Calculated properties

* GeSi2O6 (space group C2, no. 5), sheared by +3% between the [010] and [100] axes: DFT (PBEsol) strain-induced change in total energy 0.961 meV per atom, τ 0.784 GPa
* InGaN2 (space group Cm, no. 8), uniaxial strain ∥ [001]: +1%, transverse dimensions constant: DFT (PBEsol) strain-induced change in total energy 0.953 meV per atom, uniaxial stress (+ tensile, − compressive) 2.512 GPa
* Ti3SeS2 (space group Cm, no. 8), -1.6% axial strain in the [100] direction: DFT (PBEsol) strain-induced change in total energy 3.747 meV per atom, uniaxial stress (+ tensile, − compressive) -5.060 GPa
* WMoSe3Te (space group P3m1, no. 156), -1.5% axial strain in the [1-100] direction: PBE+D3(BJ) strain-induced change in total energy 2.651 meV per atom, uniaxial stress (+ tensile, − compressive) -2.683 GPa
* hexagonal BaTiS3 (space group P6_3/mmc, no. 194), -0.5% axial strain in the [1-100] direction: SevenNet-0+D3(BJ) (machine-learned potential) strain-induced change in total energy 0.107 meV per atom, uniaxial stress (+ tensile, − compressive) -0.311 GPa
* Al2PAs (space group R3m), -1% biaxial strain in the (0001) plane: PET-MAD-S 1.6 (machine-learned potential) strain-induced change in total energy 2.207 meV per atom, average in-plane stress (σxx + σyy)/2 (tensile > 0) -1.686 GPa
* Ga3AlAs4 (space group Pmm2, no. 25), +3% axial strain in the [100] direction: GFN1-xTB (tight binding) strain-induced change in total energy 4.406 meV per atom, uniaxial stress (+ tensile, − compressive) 2.016 GPa
* Ge3Si (space group P3m1), +4.5% shear strain between [0001] and [11-20]: SCAN strain-induced change in total energy 6.509 meV per atom, τ 2.121 GPa
* Hg2Zn2SeTe3 (space group Pm, no. 6), -1% isotropic strain within the (001) plane: PET-OMAD-S (machine-learned potential) strain-induced change in total energy 1.493 meV per atom, average in-plane stress (σxx + σyy)/2 (tensile > 0) -0.825 GPa
* cristobalite-type BAsO4 (space group I-4, no. 82), +3% biaxial (001) strain at constant perpendicular cell length: PBE+D3(BJ) strain-induced change in total energy 6.840 meV per atom, average in-plane stress (σxx + σyy)/2 (tensile > 0) 3.012 GPa
* Ni9Al3C (space group P4/mmm, no. 123), -2.4% isotropic strain within the (001) plane: DFT (PBE) strain-induced change in total energy 10.28 meV per atom, average in-plane stress (σxx + σyy)/2 (tensile > 0) -6.302 GPa
* SiO2 (space group Pna2_1, no. 33), +1.2% axial strain in the [001] direction: Tersoff (force field) strain-induced change in total energy 0.659 meV per atom, uniaxial stress (+ tensile, − compressive) 1.135 GPa